First-principles data

Within r²SCAN+rVV10, a film of C (111) (Fd$\bar{3}$m) on MoSe$_{2}$ (0001) (P6$_{3}$/mmc) is found to have a minimum distance across the interface d$_{min}$ of 2.21 Å.
Within r²SCAN+rVV10, P63/mmc Ti2AlN(0001) on C2/c SrGa4O7(110) (remark: this method failed a lab check: work of separation) is found to have an ideal work of separation of 2.75 J/m2.